crystal & symmetry & system & theory & result \\
\hline
MgCdZn2S4 & R3m & -3.6% uniaxial strain along [11-20], other dimensions held & r2SCAN & lowest optical phonon at the zone centre (negative if imaginary) 37.65 cm⁻¹; mean electronic relative permittivity 5.022; long-wavelength refractive index (mean over directions) 2.241 \\
tetragonal Ti$_4$RhPd & P4/mmm, #123 & -2% biaxial strain in the (001) plane & HSE06 & lowest optical phonon at the zone centre (negative if imaginary) 84.79 cm⁻¹ \\
monoclinic In$_4$SeS$_3$ & Cm, #8 & +1% biaxial strain in the (100) plane & HSE06+D3(BJ) & lowest optical phonon at the zone centre (negative if imaginary) 47.04 cm⁻¹ \\
cubic MgZrRu$_4$ & F$\bar{4}$3m, #216 & +3% biaxial strain in the (001) plane & r2SCAN & lowest optical phonon at the zone centre (negative if imaginary) 59.18 cm⁻¹ \\